compound & space group & case & method & remark & result \\
\hline
unsupported 8-cation-layer (110) slab cleaved from ferroelectric o-ZrO2 (Pca21) & - & polar axis: c, adsorbed HCl: 3 per face, cell area: 37 Å² & PBEsol on r2SCAN+rVV10 geometries & not checked against measurements; sensitive to the arrangement of H & magnitude of the difference between its faces' vacuum levels 0.01 eV \\
gas-phase dissociation IrCp(CO)(N2)⁻ (in loosely held pieces) → IrCp(N2)⁻ + CO & - & - & ωB97M-V//ωB97X-D3(BJ) & not checked against measurements & dissociation energy at 0 K 1.84 eV \\
Ga vacancy with extra H near the interface of a-Al2O3 deposited on a-InGaZnO4 & - & 2.2 Å deep in a-InGaZnO4, measured from interface 1 & r²SCAN & one site in one model; shallow levels aren't counted; the passivant doesn't stay bonded at the defect; includes a wider rearrangement of the stack; its depth differs with its charge & stable charge with the Fermi level at the VBM of amorphous InGaZnO4 4 e; stable charge with the Fermi level at the CBM of amorphous InGaZnO4 -2 e \\
an O vacancy with added Cl near the interface of amorphous HfO2 on amorphous InGaZn4O7 & - & 0.6 Å into the amorphous InGaZn4O7 from interface 1 & HSE06 & one site in one model; a nearby site is lower; a lower state of another sort isn't counted; includes a wider rearrangement of the stack; a lower structure may be missing; not checked against measurements & passivation reaction energy (negative if exothermic) exchanging atoms with Cl2 molecules (Fermi level at mid-gap of amorphous InGaZn4O7) -0.33 eV; passivation reaction energy (negative if exothermic) from HCl, releasing 1/2 H2 (Fermi level at mid-gap of amorphous InGaZn4O7) 0.65 eV \\
α-quartz SiO2(10-10) with 7.6 vicinal silanols per nm² & - & etch step (*O)3Si(OH) + HF(g) → (*O)3SiF + H2O(g) (HF replacing OH), 1.31 nm² surface cell & RPBE//r2SCAN+rVV10 & not checked against measurements & adsorption energy before reaction (negative if bound) -0.32 eV; reaction energy (from the separated reactants to the separated products) -0.05 eV; reaction energy (from the separated reactants to the adsorbed products, before desorption) -0.40 eV; desorption energy of the gaseous product 0.36 eV \\
wurtzite GaN doped with Hf (6.25% of cation sites), charge-compensated by cation vacancies (2.08% of cation sites) & - & 0 GPa, Ga44Hf3N48 quasirandom supercell, single configuration & HSE06 & the same calculation in r2SCAN+rVV10 missed its lab check & optical permittivity perpendicular to c 5.18; optical permittivity along c 5.32 \\
isolated antimony adatom on an unsupported 2H-MoTe2 monolayer & - & - & r2SCAN+rVV10 & not checked against measurements & binding energy of the free neutral atom to the sheet (positive if bound) 0.40 eV \\
CuPt7 & Fm-3m & - & RPBE + Boltzmann transport & the same calculation in r2SCAN missed its lab check & electron mean free path at 295 K, as ρλ over the phonon-limited resistivity 4.96 nm; current-weighted electron mean free path at 295 K 6.26 nm \\
an isolated pair of neutral Co and Ba atoms & - & lowest electronic state found, relative to the separate atoms & scalar-relativistic LDA & not checked against measurements & interaction energy (0.3 Å apart) 9111.3 eV; interaction energy (0.35 Å apart) 6111.4 eV; interaction energy (0.4 Å apart) 4283.1 eV; interaction energy (0.45 Å apart) 3029.6 eV; interaction energy (0.5 Å apart) 2155.9 eV; interaction energy (0.6 Å apart) 1166.1 eV \\
bare Si(100), with buckled dimers (p(2×2)) & - & Si atom (bonded to O and 3 C) of intact adsorbed SiMe3(OH), coverage 0.85 per nm² & r2SCAN ΔSCF on r2SCAN+rVV10 geometries & not checked against measurements; at best metastable, as a reacted form is lower & core-level Si 2p3/2 binding-energy shift (relative to Si bonded to O and 3 C in gaseous SiMe3(OH)) 0.61 eV; initial-state part of the Si 2p3/2 shift (relative to Si bonded to O and 3 C in gaseous SiMe3(OH)) 2.13 eV; final-state (screening) part of the Si 2p3/2 shift (relative to Si bonded to O and 3 C in gaseous SiMe3(OH)) -1.52 eV \\
gaseous AsF2⁺ & - & singlet, cation of: arsenic difluoride & ωB97X-D3(BJ) & - & Hirshfeld charge on the As atom 1.09 e; Hirshfeld charge on each F atom -0.04 e \\
Al(CH3)/NiAl(110) adsorption system (Al/Ni-terminated, 12.8 Al/nm² preadsorbed) & - & surface cell area 0.94 nm² & RPBE//rev-vdW-DF2 & the same calculation in rev-vdW-DF2 missed its lab check on clean surfaces & formation energy (against Al(s), CH4(g) and H2(g)) 0.18 eV; change in adsorption energy from the clean surface (positive if weaker) 0.22 eV \\